Calculated properties

amorphous In-Ga oxide (In:Ga = 2:1), Ga atom (neighbours O at 1.83, 1.85 and 1.87 Å; nearest metal In at 3.09 Å; 1.83 Å from the defect) with the most spin in its sphere at an O vacancy (charge +1; the missing O was bonded to 2 In and 1 Ga; nearest metals Ga at 1.8 Å, In at 2.1 Å, In at 2.3 Å, In at 3.2 Å and Ga at 3.3 Å) | LAK on r²SCAN geometries (remark: not checked against measurements; a learned potential made the glass; the structure isn't a minimum in HSE06; it may ionize in a larger cell; the isotropic part lacks core polarization; this form is never the stable one in HSE06) | isotropic hyperfine parameter for ⁶⁹Ga: 1618 MHz | smallest-magnitude principal value of the ⁶⁹Ga hyperfine tensor: 1568 MHz | ⁶⁹Ga hyperfine principal value (intermediate in magnitude): 1571 MHz | ⁶⁹Ga hyperfine principal value (largest in magnitude): 1715 MHz
non-crystalline In–Ga–Zn oxide with [In]:[Ga]:[Zn] = 3:2:1, Ga atom (neighbours O at 1.81, 1.82 and 1.85 Å; nearest metal Zn at 2.99 Å; 1.72 Å from the defect) at an O vacancy with one H 3.3 Å away (charge 0; as H on metal; the missing O was bonded to 1 Ga and 3 Zn; the metals nearest to the vacant site are Ga at 1.7 Å, In at 1.9 Å, Zn at 2.2 Å, Ga at 3.3 Å and In at 3.8 Å) | r2SCAN (remark: not checked against measurements; a learned potential made the glass; this method's Ga and In couplings were 30 to 70% too small in two measured radicals; the isotropic part lacks core polarization; this form is never the stable one in HSE06) | isotropic hyperfine parameter for ⁶⁹Ga: 804 MHz | smallest-magnitude principal value of the ⁶⁹Ga hyperfine tensor: 756 MHz | ⁶⁹Ga hyperfine principal value (intermediate in magnitude): 758 MHz | ⁶⁹Ga hyperfine principal value (largest in magnitude): 898 MHz
amorphous InGaZnO$_{4}$ generated with a cooling rate of 3 K/ps, Ga atom (neighbours O at 1.81, 1.93, 1.99 and 2.32 Å; H at 1.68 Å; nearest metal Zn at 3.10 Å; 1.68 Å from the defect) at an O vacancy holding one H (charge 0; as H on metal; the missing O was bonded to 3 Ga; nearest metals Ga at 1.7 Å, Ga at 1.9 Å, Ga at 2.2 Å, Ga at 3.0 Å and Zn at 3.4 Å) | r2SCAN (remark: not checked against measurements; a learned potential made the glass; this method's Ga and In couplings were 30 to 70% too small in two measured radicals; the isotropic part lacks core polarization; this form is never the stable one in HSE06) | isotropic hyperfine parameter for ⁶⁹Ga: 470 MHz | smallest-magnitude principal value of the ⁶⁹Ga hyperfine tensor: 441 MHz | ⁶⁹Ga hyperfine principal value (intermediate in magnitude): 442 MHz | ⁶⁹Ga hyperfine principal value (largest in magnitude): 526 MHz
amorphous gallium-zinc oxide (1:1 Ga:Zn), Ga atom (neighbours O at 1.82, 1.82, 1.85 and 1.88 Å; nearest metal Zn at 2.88 Å; 4.63 Å from the defect) at an O vacancy holding one H (charge 0; as H on metal; the missing O was bonded to 1 Ga and 2 Zn; nearest metals Ga at 1.7 Å, Zn at 2.0 Å, Zn at 2.1 Å, Ga at 2.9 Å and Zn at 3.3 Å) | LAK on r²SCAN geometries (remark: not checked against measurements; a learned potential made the glass; it may ionize in a larger cell; the isotropic part lacks core polarization; this form is never the stable one in HSE06) | isotropic hyperfine parameter for ⁶⁹Ga: 99.0 MHz | smallest-magnitude principal value of the ⁶⁹Ga hyperfine tensor: 96.0 MHz | ⁶⁹Ga hyperfine principal value (intermediate in magnitude): 96.0 MHz | ⁶⁹Ga hyperfine principal value (largest in magnitude): 106 MHz
non-crystalline In–Ga–Zn oxide with [In]:[Ga]:[Zn] = 1:4:1, Ga atom (neighbours O at 1.84, 1.86, 1.88 and 1.89 Å; nearest metal Ga at 3.14 Å; 4.95 Å from the defect) at an O vacancy with one H 3.0 Å away (charge 0; as a hydroxyl; the missing O was bonded to 1 In and 2 Ga; the metals nearest to the vacant site are Ga at 1.4 Å, In at 1.7 Å, Ga at 1.7 Å, Ga at 3.3 Å and Ga at 3.4 Å) | HSE06 on r²SCAN geometries (remark: not checked against measurements; a learned potential made the glass; it may ionize in a larger cell; this method's Ga and In couplings were 30 to 70% too small in two measured radicals; the isotropic part lacks core polarization) | isotropic hyperfine parameter for ⁶⁹Ga: 208 MHz | smallest-magnitude principal value of the ⁶⁹Ga hyperfine tensor: 203 MHz | ⁶⁹Ga hyperfine principal value (intermediate in magnitude): 203 MHz | ⁶⁹Ga hyperfine principal value (largest in magnitude): 217 MHz
amorphous indium-gallium oxide (1:2 In:Ga), Ga atom (neighbours O at 1.87, 1.94, 1.99, 2.02 and 2.07 Å; nearest metal Ga at 2.86 Å; 1.95 Å from the defect) at an O vacancy with one H 2.5 Å away (charge 0; as H on metal; the missing O was bonded to 1 In and 3 Ga; the metals nearest to the vacant site are Ga at 1.8 Å, Ga at 2.0 Å, Ga at 2.3 Å, In at 2.6 Å and Ga at 3.2 Å) | r2SCAN (remark: not checked against measurements; a learned potential made the glass; this method's Ga and In couplings were 30 to 70% too small in two measured radicals; the isotropic part lacks core polarization; this form is never the stable one in HSE06) | isotropic hyperfine parameter for ⁶⁹Ga: 221 MHz | smallest-magnitude principal value of the ⁶⁹Ga hyperfine tensor: 206 MHz | ⁶⁹Ga hyperfine principal value (intermediate in magnitude): 206 MHz | ⁶⁹Ga hyperfine principal value (largest in magnitude): 250 MHz
amorphous gallium-zinc oxide (5:1 Ga:Zn), Ga atom (neighbours O at 1.86, 1.92, 1.92, 1.94 and 2.03 Å; nearest metal Ga at 2.83 Å; 7.41 Å from the defect) at an O vacancy (charge +1; the missing O was bonded to 4 Ga; nearest metals Ga at 1.8 Å, Ga at 2.0 Å, Ga at 2.2 Å, Ga at 2.4 Å and Ga at 3.0 Å) | LAK on r²SCAN geometries (remark: not checked against measurements; a learned potential made the glass; the isotropic part lacks core polarization; this form is never the stable one in HSE06) | isotropic hyperfine parameter for ⁶⁹Ga: 62.6 MHz | smallest-magnitude principal value of the ⁶⁹Ga hyperfine tensor: 60.5 MHz | ⁶⁹Ga hyperfine principal value (intermediate in magnitude): 60.9 MHz | ⁶⁹Ga hyperfine principal value (largest in magnitude): 66.5 MHz